Computed values

According to r2SCAN+rVV10, the initially bare rutile TiO2(110) surface at HCl coverage of 3.5 nm⁻² (1.15 nm² cell) (remark: a rebuilt layer, which a real surface needn't reach; from a provisional projection; sensitive to the slab's thickness) has a mean ICOHP per Cl-Ti bond, added Cl with 1 Ti neighbors of -3.73 eV and a mean Cl-Ti bond order (ICOBI) for added Cl bonded to 1 Ti of 0.74.